{"compound": "AcPdTl", "space_group": "P-62m, hexagonal", "method": "r2SCAN", "shear modulus [GPa]": 23, "Young's modulus (Y) [GPa]": 62}
{"compound": "In2W2Mo3O10", "space_group": "P-1, triclinic", "method": "r2SCAN", "formation enthalpy [eV/atom]": -1.75}